Calculated properties

Q: What does r2SCAN + T-matrix and Boltzmann transport give for niobium at the aluminum position (Nb_Al) in alpha-aluminum(III) oxide (1 × 10^20 defects per cm^3, each with charge -1 and 3 unpaired electrons, no scattering by free carriers, mean over crystal directions) (remark: this method missed its lab check on dopants that give free carriers; the defect's scattering is probably a little low; leaves out scattering by the defect's spin or reorientation)?
A: The lattice thermal conductivity at 300 K with defect scattering from force-constant changes only is 32.4 W/(m K).

Q: What does r2SCAN ΔSCF on r2SCAN+rVV10 geometries give for a C atom (in C13H17HfO; bonded to 3 H and O) of the adsorbed product of the step O-H* + Hf(MeCp)2Me(OMe) → O-Hf(MeCp)2(OMe)* + CH4 on hydroxylated monoclinic HfO2(-111) surface (2.3 terminal OH/nm², 2.3 bridging OH/nm²) (at a coverage of 0.76/nm²) (remark: its lab check passed, but had no case like this; the product may have lower forms)?
A: The C 1s BE (vs. E_vac of the adsorbate-free surface, one-point calibration to experiment) is 291.31 eV.

Task: estimate the ωB97X-D3(BJ) result for gaseous Cu(acac)(PF3)⁺ (doublet, cation of: (acetylacetonato)(trifluorophosphine)copper).
Answer: distance from the copper centre to a ligand oxygen atom 2.037 Å, distance between Cu and P 2.159 Å, θ(O–Cu–O) 89 degrees and angle subtended at Cu by O and P 136 degrees

Q: What does HSE06 give for Zn on Ga's site in alpha-Ga2O3 (R-3c) (remark: a charge may not be stable; not checked against measurements)?
A: The E_ZPL (electron capture, initial charge 0) is 3.91 eV, the lattice relaxation energy for electron capture by the 0 charge state is 0.73 eV, the average vibrational quantum for electron capture by a centre of charge 0 is 63 meV, the HR factor S, lower limit (e⁻ capture, charge state 0) is 11.5, the classical electron capture barrier for charge state 0 is 3.49 eV and the emission peak energy for radiative electron capture in charge state 0 is 3.19 eV.